Simulation summary

We ran a learned potential on amorphous Ge13.5Sb13Ga11Se62.5 and found that its density is 4.640 g/cm³, its number density is 33.81 atoms/nm³ and its mean coordination is 2.769.
We ran r²SCAN with HSE06's shift on Nb23.2Ba9.5O67.4 glass (remark: a learned potential made the glass) and found that its calculated Tauc gap is 4.50 eV and its refractive index at 633 nm is 2.003.
When Hf25.3La4.8Ti4.1O65.9 glass is calculated with r2SCAN (remark: a learned potential made the glass), the static dielectric constant is 20.9.
When amorphous Ba40Zr34Si26 oxide is calculated with r2SCAN (remark: a learned potential made the glass), the static dielectric constant is 14.1.
We ran r²SCAN with HSE06's shift on amorphous Sb38In20Te27Se15 (remark: a learned potential made the glass) and found that its refractive index at 1550 nm is 4.977.
We ran r2SCAN on amorphous Fe53Co37B10 (remark: a learned potential made the glass) and found that its density is 7.935 g/cm³, its mean coordination is 12.4, its mean bond length is 2.504 Å and its formation energy is 0.0430 eV/atom.
We ran r2SCAN on Sn21.8Si8.1W2.6O67.5 glass (remark: a learned potential made the glass) and found that its static dielectric constant is 12.3.
When Al–La–O–N glass (33 at.% Al, 12.2 at.% La, 29.1 at.% O and 25.8 at.% N) is calculated with r²SCAN+rVV10 (remark: a learned potential made the glass), the density is 4.279 g/cm³, the Young's modulus is 132 GPa, the mean coordination of the cations is 4.74, the mean bond length is 2.106 Å and the formation energy is -2.39 eV/atom.
We ran r²SCAN+rVV10 on amorphous Si49Ge31Al14La6 oxide (remark: a learned potential made the glass) and found that its density is 3.165 g/cm³, its Young's modulus is 62.9 GPa, its mean coordination of the cations is 4.22, its mean bond length is 1.781 Å and its formation energy is -2.64 eV/atom.
We ran r2SCAN on amorphous La50Pb50 oxide (remark: a learned potential made the glass) and found that its static dielectric constant is 20.2.
When amorphous Al60Sr16Ti16Hf8 oxide is calculated with r²SCAN+rVV10 (remark: a learned potential made the glass), the density is 4.051 g/cm³, the Young's modulus is 116 GPa, the mean coordination of the cations is 5.13, the mean bond length is 2.029 Å and the formation energy is -3.32 eV/atom.
We ran r²SCAN with HSE06's shift on GeSbTeSe glass (atomic ratio Ge:Sb:Te:Se = 31:7:32:30) (remark: a learned potential made the glass; this method failed a lab check: Tauc gap, between like materials) and found that its calculated Tauc gap is 0.787 eV.
When Si–Sr–O–N glass (36.2 at.% Si, 7.4 at.% Sr, 9.6 at.% O and 46.8 at.% N) is calculated with r²SCAN with HSE06's shift (remark: a learned potential made the glass), the calculated Tauc gap is 4.05 eV and the refractive index at 633 nm is 1.957.
When Al–Si–Zr–B–O–N glass (13.7 at.% Al, 9.9 at.% Si, 9.1 at.% Zr, 8.7 at.% B, 32.2 at.% O and 26.3 at.% N) is calculated with r²SCAN+rVV10 (remark: a learned potential made the glass), the density is 3.492 g/cm³, the Young's modulus is 139 GPa, the mean coordination of the cations is 4.32, the mean bond length is 1.850 Å and the formation energy is -2.20 eV/atom.
We ran HSE06 on SiAsSbTe glass (atomic ratio Si:As:Sb:Te = 11.5:24:23:41.5) (remark: a learned potential made the glass) and found that its calculated gap without tail states is 1.33 eV.
When SiC1.632 glass (mass density 2.567 g cm⁻³) is calculated with r²SCAN+rVV10 (remark: a learned potential made the glass), the Young's modulus is 232 GPa, the mean coordination is 3.71, the mean bond length is 1.840 Å, the formation energy is 0.400 eV/atom and the pressure is -4.8 GPa.